DFT results

Calculations on an F atom (in CHF2; bonded to C; one of 2 alike) of reacted CF2 (turned into CHF2 (with H from the slab, on Ru)) on Ru(0001) surface with a monolayer of hydrogen adsorbed at fcc hollow sites (surface concentration Γ = 0.99 nm⁻²) with PBEsol ΔSCF on r2SCAN+rVV10 geometries (remark: its lab check passed, but had no case like this; other products may be lower) yield a core-level F 1s binding energy (from the Fermi level, calibrated to one measured line) of 685.69 eV. With r2SCAN+rVV10, we obtain for one Ag atom adsorbed on free-standing monolayer h-BN perforated by a six-atom (one-ring) hole (adatom binding site, substrate supercell of 66 atoms) a highest filled level relative to the vacuum (on the atom's side) of -3.72 eV and a lowest empty level relative to the vacuum (on the atom's side) of -3.01 eV. Calculations on the reaction CH3CH2CH2* → CH3CH2CH* + H* on Rh(211) with optB88-vdW//rev-vdW-DF2 (remark: the same calculation in rev-vdW-DF2 missed its lab check) yield an activation barrier from the adsorbed reactant of 0.34 eV. Calculations on the gas-phase dissociative ionization e⁻ + Rh(C5Me5)(cod) → Rh(C5Me5)⁺ + cod + 2 e⁻ (cod: 1,5-cyclooctadiene) with PBE0-D3(BJ)//ωB97X-D3(BJ) (remark: not checked against measurements) yield a thermochemical threshold energy at 0 K of 9.34 eV.